low-density amorphous InGaZnO$_4$ (5.53 g/cm³), O atom (bonded to 1 In, 1 Ga and 2 Zn; 2.44 Å from the defect) at an O vacancy (charge 0; the missing O was bonded to 2 In, 1 Ga and 1 Zn; nearest metals Ga at 1.4 Å, Zn at 1.6 Å, In at 2.5 Å, In at 2.9 Å and Ga at 3.1 Å)
functional: HSE06 on r2SCAN geometries
remark: such values missed their lab check; a learned potential made the glass; the sign means little, as η is near 1
quadrupole coupling C_Q of ¹⁷O: 2.67 MHz

In-Ga-Zn oxide (amorphous, 1:1:2 metal atomic ratio), O atom (bonded to 2 In and 2 Zn at 1.92 to 2.16 Å), defect-free, quenched sample 4
functional: r2SCAN with semicore states
remark: such values missed their lab check; a learned potential made the glass
quadrupole coupling C_Q of ¹⁷O: 2.13 MHz

amorphous In-Ga-Zn oxide (In:Ga:Zn = 4:1:1), O atom (bonded to 3 In and 1 Ga; 3.53 Å from the defect) at an O vacancy (charge +2; the missing O was bonded to 3 In and 1 Ga; nearest metals Ga at 1.6 Å, In at 2.1 Å, In at 2.5 Å, In at 2.8 Å and In at 3.3 Å)
functional: LAK on r2SCAN geometries
remark: such values missed their lab check; a learned potential made the glass; the sign means little, as η is near 1
quadrupole coupling C_Q of ¹⁷O: -1.39 MHz

amorphous In-Ga-Zn oxide (In:Ga:Zn = 1:2:1), O atom (neighbours Ga at 1.92 Å (which has 4 O), Zn at 1.99 Å (4 O), Ga at 2.06 Å (3 O), In at 2.39 Å (6 O); 3.6 Å from the defect) at an O vacancy (charge 0; the missing O was bonded to 3 Ga; nearest metals Ga at 1.6 Å, Ga at 1.8 Å, Ga at 2.4 Å, Zn at 2.7 Å and Ga at 3.5 Å)
functional: r2SCAN
remark: such values missed their lab check; a learned potential made the glass
quadrupole coupling C_Q of ¹⁷O: -2.66 MHz
field-gradient asymmetry η: 0.14

amorphous In2O3, O atom (bonded to 4 In at 2.08 to 2.37 Å), defect-free, quenched sample 2
functional: r2SCAN
remark: such values missed their lab check; a learned potential made the glass
quadrupole coupling C_Q of ¹⁷O: -2.77 MHz
field-gradient asymmetry η: 0.53

indium zinc oxide (amorphous, 1 In per 1 Zn), O atom (bonded to 3 In and 1 Zn; 2.51 Å from the defect) at interstitial H (charge -1; as H on metal; nearest metals Zn at 1.7 Å, In at 1.8 Å, Zn at 2.7 Å, Zn at 2.8 Å and Zn at 2.8 Å)
functional: HSE06 on r2SCAN geometries
remark: such values missed their lab check; a learned potential made the glass; usually not the lowest form at this charge
quadrupole coupling C_Q of ¹⁷O: -1.66 MHz

amorphous In-Ga-Zn oxide (In:Ga:Zn = 3:1:1), O atom (bonded to 3 In; 3.25 Å from the defect) at an O vacancy (charge 0; the missing O was bonded to 2 In and 1 Ga; nearest metals Ga at 1.6 Å, In at 1.9 Å, In at 2.6 Å, In at 3.5 Å and In at 3.7 Å)
functional: LAK on r2SCAN geometries
remark: such values missed their lab check; a learned potential made the glass; it may ionize in a larger cell
quadrupole coupling C_Q of ¹⁷O: 3.86 MHz

amorphous In-Ga-Zn oxide (In:Ga:Zn = 3:1:2), O atom (bonded to 3 In and 1 Zn at 2.05 to 2.16 Å), defect-free, quenched sample 3
functional: r2SCAN
remark: such values missed their lab check; a learned potential made the glass
quadrupole coupling C_Q of ¹⁷O: 2.48 MHz
field-gradient asymmetry η: 0.68

amorphous In-Ga-Zn oxide (In:Ga:Zn = 4:2:3), O atom (bonded to 1 Ga and 3 Zn at 1.90 to 2.09 Å), defect-free, quenched sample 6
functional: HSE06 on r2SCAN geometries
remark: such values missed their lab check; a learned potential made the glass; the sign means little, as η is near 1
quadrupole coupling C_Q of ¹⁷O: -2.26 MHz

In-Ga-Zn oxide (amorphous, 10:1:1 metal atomic ratio), O atom (bonded to 3 In and 1 Zn; 3.56 Å from the defect) (the lower in coupling of 2 such) at an O vacancy (charge +2; the missing O was bonded to 3 In; nearest metals In at 2.4 Å, In at 2.6 Å, In at 2.9 Å, In at 2.9 Å and Zn at 3.2 Å)
functional: LAK on r2SCAN geometries
remark: such values missed their lab check; a learned potential made the glass
quadrupole coupling C_Q of ¹⁷O: -1.47 MHz

indium zinc oxide (amorphous, 2 In per 1 Zn), O atom (bonded to 3 In and 1 Zn; 3.02 Å from the defect) at interstitial H (charge +1; as a hydroxyl; nearest metals Zn at 2.4 Å, Zn at 2.5 Å, In at 2.6 Å, In at 2.7 Å and In at 2.9 Å)
functional: LAK on r2SCAN geometries
remark: such values missed their lab check; a learned potential made the glass
quadrupole coupling C_Q of ¹⁷O: -2.70 MHz

In-Ga-Zn oxide (amorphous, 1:4:1 metal atomic ratio), O atom (bonded to 2 Ga and 2 Zn; 2.98 Å from the defect) at an O vacancy holding one H (charge +1; as H on metal; the missing O was bonded to 3 Ga; nearest metals Ga at 1.8 Å, Ga at 2.0 Å, Ga at 2.2 Å, Ga at 3.1 Å and Zn at 3.1 Å)
functional: HSE06 on r2SCAN geometries
remark: such values missed their lab check; a learned potential made the glass
quadrupole coupling C_Q of ¹⁷O: -3.42 MHz

In-Ga-Zn oxide (amorphous, 2:2:1 metal atomic ratio), O atom (bonded to 3 In at 2.04 to 2.08 Å), defect-free, quenched sample 3
functional: r2SCAN
remark: such values missed their lab check; a learned potential made the glass
quadrupole coupling C_Q of ¹⁷O: 4.84 MHz
field-gradient asymmetry η: 0.56

indium gallium oxide (amorphous, 3 In per 1 Ga), O atom (bonded to 2 In and 1 Ga; 2.77 Å from the defect) at interstitial H (charge -1; as H on metal; nearest metals In at 1.9 Å, In at 2.0 Å, In at 3.2 Å, In at 3.4 Å and In at 3.5 Å)
functional: HSE06 on r2SCAN geometries
remark: such values missed their lab check; a learned potential made the glass; usually not the lowest form at this charge
quadrupole coupling C_Q of ¹⁷O: 4.48 MHz